{"formula": "amorphous HfO2 with 6.7 OH per nm²", "case": "surface Hf atom (bonded to 6 O, and to F of the adsorbate; 3.3 Å below the adsorbate-free surface's top heavy atom; one of 2 alike) beside reacted F2 (split into 2 × F (on Hf)), coverage 0.84 per nm²", "xc": "PBEsol ΔSCF on r2SCAN+rVV10 geometries", "remark": "its lab check passed, but had no case like this; one small patch, and a learned potential made the glass; other products may be lower; less sure for a transition metal in a compound", "Hf 4f7/2 binding energy shift relative to the substrate peak [eV]": 0.28}